1. Sr4OF6 (P42/nmc), holes: HSE06+SOC (remark: The holes are so heavy that they may hop rather than move in bands, which the calculation assumes) Seebeck coefficient at 600 K (doping 1e+18 per cm³) 882 μV/K, Seebeck coefficient at 600 K (doping 1e+19 per cm³) 684 μV/K, Seebeck coefficient at 600 K (doping 1e+20 per cm³) 485 μV/K, Seebeck coefficient at 600 K (doping 1e+21 per cm³) 284 μV/K
2. calcium gold tin selenide CaAu₂SnSe₄ (I222, No. 23), p-type carriers: HSE06+SOC Seebeck coefficient at 600 K (doping 1e+18 per cm³) 548 μV/K, Seebeck coefficient at 600 K (doping 1e+19 per cm³) 351 μV/K, Seebeck coefficient at 600 K (doping 1e+20 per cm³) 164 μV/K, Seebeck coefficient at 600 K (doping 1e+21 per cm³) 46 μV/K